* sinoite (disilicon dinitride oxide), vacancy–F defect pair (Va_N–F_O), spin-1/2 center with charge -1 and roughly C1 symmetry: DFT-HSE06 summed spin population Σρ(F) 0.02 electrons, summed spin population Σρ(N) 0.20 electrons, summed spin population Σρ(O) 0.04 electrons, summed spin population Σρ(Si) 0.74 electrons
* bare Mo(110), reaction [C5H13O2Si]* + Mo(CO)6 → [C5H13O2Si]Mo(CO)5* + CO at a full inhibitor layer of trimethoxy(propyl)silane (bound by Si(nPr)(OMe)3 → SiC5H13O2* + CH2O* + ½ H2; 2.0 per nm²), 1.54 nm² cell, gas at 10 Pa: transition-state theory on optB88-vdW//r2SCAN+rVV10 (remark: not checked against measurements; from a constrained structure, not a true saddle; the top may be a constrained point on the way into the layer; with estimated vibrations) log10 of the site-normalised net rate (s⁻¹) at 150 °C, parallel reactions not considered -5.4, log10 of the site-normalised net rate (s⁻¹) at 250 °C, parallel reactions not considered -5.3, log10 of the site-normalised net rate (s⁻¹) at 350 °C, parallel reactions not considered -4.7
* otherwise hydrogen-terminated Si(110) surface, band of the bend of SiH bonded to two Cl and Si (the higher in wavenumber of 2 such; one mode per cell) at the reacting site after the step SiH2Cl2(g) → SiHCl2* + H* (at two bonded surface atoms (bare Si and bare Si)), slab model with a cell area of 1.3 nm²: r2SCAN+rVV10 (remark: not checked against measurements; this method's intensities are noisy on Si and Ge, and weak ones by twofold or more; the product may have lower forms) out-of-plane IR intensity per cell 0.2 km/mol
* gas-phase dissociative ionization e⁻ + SiH2(OEt) → SiH(OEt)⁺ + H + 2 e⁻: ωB97M-V//ωB97X-D3(BJ) (remark: not checked against measurements) thermodynamic energy threshold E_thr at 0 K 10.48 eV
* thermal ALD of RhSi on Si-terminated MnP-type RhSi(011) (axes b < a < c) from Rh(C2H4)2Cp, then SiH2Cl2, doses: 10 Pa for 2 s then 100 Pa for 10 s, with 5 s purges: a mean-field microkinetic model on optB88-vdW//rev-vdW-DF2 (worse than guessing on published processes) (remark: this model missed its lab check; the model has no sink for the precursor's carbon, so any that stays limits growth; some by-products' volatility is assumed; self-limited growth, with solid C favoured) net areal density of Rh atoms added per cycle at 300 °C 1.2 atoms/nm², net areal density of Si atoms added per cycle at 300 °C 0.91 atoms/nm²
* (101) surface of α-cristobalite SiO2 with 4.9 Si–H bonds per nm², reaction Si-H* + MoCl5 → Si-MoCl4* + HCl, 1.63 nm² periodic slab model: r2SCAN+rVV10 (remark: this method missed its lab check on barriers) transition-state energy relative to the adsorbed state 1.24 eV, apparent activation energy relative to the separated reactants 0.78 eV
* amorphous In-Ga-Zn oxide (In:Ga:Zn = 1:3:6), Zn atom (neighbours O at 1.93, 1.95, 1.99 and 2.03 Å; nearest metal Zn at 2.75 Å; 4.84 Å from the defect) at an O vacancy (charge +1; the missing O was bonded to 4 Zn; nearest metals Zn at 1.9 Å, Zn at 2.0 Å, Zn at 2.8 Å, Zn at 2.9 Å and Zn at 3.2 Å): HSE06 on r2SCAN geometries (remark: a learned potential made the glass; this form is never the stable one in HSE06) spin-up minus spin-down s-electron count in the atomic PAW sphere 0.002 electrons, spin-up minus spin-down p occupancy of the atom's PAW sphere 0.002 electrons, spin-up minus spin-down d occupation in the atom's PAW sphere 0.001 electrons
* BF3 adsorbed on hydroxylated hexagonal La2O3(0001) with 10.0 OH per nm², adsorbed as the whole molecule, 0.83 per square nanometre: rev-vdW-DF2//r2SCAN+rVV10 (remark: not checked against measurements; one of several forms of this termination; the surface is metastable, as it has a lower form) adsorption energy, negative when adsorption is favourable -2.20 eV
* dissociation of adsorbed HCO into adsorbed CO and H on Ir(111): r2SCAN+rVV10//rev-vdW-DF2 (remark: not checked against measurements) energy change of the surface reaction, each species adsorbed on its own -1.16 eV
* N(CH3)2 ligand dissociation on Al/Ir-terminated IrAl(110) (Al(N(CH3)2)Cl* → AlCl* + N(CH3)2*): harmonic transition-state theory on rev-vdW-DF2 (remark: this method missed its lab check on barriers) 200 °C forward rate constant, log10(k/s⁻¹) 4.0, 300 °C forward rate constant, log10(k/s⁻¹) 5.5, 400 °C forward rate constant, log10(k/s⁻¹) 6.5, log10 of the reverse reaction rate per site in s⁻¹ at unit coverages and 300 °C 9.8
* a parallel bilayer of InSe in AbbA AbbA stacking, under a vertical pressure of 2 GPa, sites lettered from the bottom, anions in capitals: optB86b-vdW (remark: not checked against measurements; sensitive to the choice of valence shells) energy (enthalpy) relative to AbbA BccB stacking 222.27 meV per unit cell, vertical distance between the nearest atomic planes of adjacent layers 3.454 Å
* (11-23)[1-100] symmetrical tilt boundary in hexagonal close-packed ruthenium: r2SCAN + Landauer transport (remark: this method missed its lab check; may not be converged) specific resistance (resistance × area) 0.649 fΩ m², mean reflection coefficient for electrons 53.0 %, conductance per area from the Landauer formula 0.8171 ×10¹⁵ S/m²
* bare silicon (001) wafer surface, 2×1 reconstructed, reaction AsH2C(CH3)3(g) → AsHC(CH3)3* + H* (dissociative adsorption) at neighbouring atoms of two dimers in one row (bare Ge and bare Ge), 2.36 nm² simulation cell: RPBE//r2SCAN+rVV10 (remark: not checked against measurements; the path was followed in a higher electronic state) energy change on going from the separated reactants to the product -0.50 eV
* free-standing HfO2 slab (parent phase: monoclinic P21/c, orientation: (011), cation layers: 8), with 1 adsorbed HCl per face in a 37 Å² surface unit cell: LDA on r2SCAN+rVV10 geometries (remark: not checked against measurements; sensitive to the arrangement of H) absolute value of the vacuum-level discontinuity across the film 0.00 eV
* reaction Ti(CH3)2(Cp)* → Ti(CH3)2* + (Cp)* on Al-terminated Al3Ti(110): optB88-vdW//rev-vdW-DF2 (remark: this method puts whole depositions too far uphill) energy change of the surface reaction, each species adsorbed on its own 0.53 eV
* reactant complex of the gas-phase abstraction Ir(MeCp)(chd) + OH → Ir(cyclo[C(CH2)CHCHCHCH])(chd) + H2O, doublet; chd: 1,3-cyclohexadiene: ωB97X-D3(BJ) ΔS(298 K, 1 bar) relative to separated reactants -135.5 J/(mol K), additional inter-reactant Ir–O bond distance 2.06 Å, MBO(Ir–O) for the additional bond between reactants 1 and 2 0.76, overall charge on the first reactant's atoms by Hirshfeld (stockholder) partitioning 0.27 e, net spin population (α − β) on the first reactant moiety 0.90
* orthorhombic antipolar ZrO2 (space group No. 61, Pbca) containing cerium on 3.12% of its cation sites, relaxed lattice parameters and positions (zero stress), one Zr31CeO64 SQS, no configurational averaging: r2SCAN+rVV10 cell volume divided by the number of cation sites 33.88 Å^3
* dissociation of adsorbed CH3C(O)CHC(CH2)O into adsorbed CH2C(O)CHC(CH2)O and H on Rh(211): harmonic transition-state theory on RPBE//rev-vdW-DF2 200 °C forward rate constant, log10(k/s⁻¹) 5.0, 300 °C forward rate constant, log10(k/s⁻¹) 6.4, 400 °C forward rate constant, log10(k/s⁻¹) 7.3, log10 of the reverse reaction rate per site in s⁻¹ at unit coverages and 300 °C 7.4
* gaseous N,N'-dimethyl-2,4-pentanediimine (enamine) (Hnacnac), C atom (bonded to 3 H and N; C-N 1.45 Å), in the isolated-molecule limit: r2SCAN+rVV10 C-H bond length (min) 1.09 Å, largest bonded C–H distance 1.10 Å
* reaction Ta(N(CH3)2)3(NH3)* → Ta(N(CH3)2)2(NH3)* + N(CH3)2* on N-terminated ε-TaN(10-11): harmonic transition-state theory on rev-vdW-DF2 (remark: this method missed its lab check on barriers) 200 °C forward rate constant, log10(k/s⁻¹) 8.6, 300 °C forward rate constant, log10(k/s⁻¹) 9.4, 400 °C forward rate constant, log10(k/s⁻¹) 9.9, log10 of the reverse reaction rate per site in s⁻¹ at unit coverages and 300 °C -1.1
* gas-phase dissociative ionization e⁻ + SnCl2(OEt) → SnCl2 + OEt⁺ (rearranged) + 2 e⁻: ωB97M-V//ωB97X-D3(BJ) (remark: not checked against measurements) thermodynamic energy threshold E_thr at 0 K 7.55 eV
* 4H-carborundum, P–O defect pair (P_Si–O_C), 4H polytype, charge +2, spin 1/2, on the hexagonal site of C and the quasi-cubic site of Si, about Cs symmetry, nucleus: C with 4 Si at 1.87 to 1.90 Å, 4.57 Å from the atom with the most spin, mean of 2 alike: r2SCAN on HSE06 geometries (remark: in a test radical the isotropic part was over 25% off the all-electron value) A_iso(¹³C) 14.1 MHz, ¹³C anisotropic hyperfine parameter b (A∥ = a + 2b) 1.79 MHz
* InGaZnO4 in a low-density amorphous state at 4.75 g/cm³, O atom (bonded to 1 In, 1 Ga and 1 Zn; to 2 In, 1 Ga and 1 Zn without the defect; 2.37 Å from the defect) at interstitial H (charge -1; as a hydroxyl; nearest metals In at 2.5 Å, Zn at 2.5 Å, In at 2.8 Å, Ga at 2.9 Å and In at 3.0 Å): HSE06 on r2SCAN geometries (remark: such values missed their lab check; a learned potential made the glass; metals trap two of the electrons, and in HSE06 such forms are almost never as stable as charge +1) NQCC C_Q for ¹⁷O 5.27 MHz
* amorphous Al2O3 film surface with an areal OH density of 7.2/nm², reaction O-H* + MoO2Cl2 → O-MoO2Cl* + HCl at a full inhibitor layer of butyltrihydroxysilane (bound by Si(nBu)(OH)3 + OH* → SiC4H11O3* + H2O; 3.6 per nm²), less one molecule per cell,, A = 1.11 nm², P = 10 Pa: transition-state theory on optB88-vdW//r2SCAN+rVV10 (remark: not checked against measurements; one patch of a glass that a learned potential made; the separated products may be too high; the slab has a lower form; with estimated vibrations) Arrhenius activation energy of the gaseous product's desorption step, 400 °C 0.38 eV, decadic logarithm of the rate constant for release of the gaseous product from the surface in s⁻¹ at 400 °C 12.2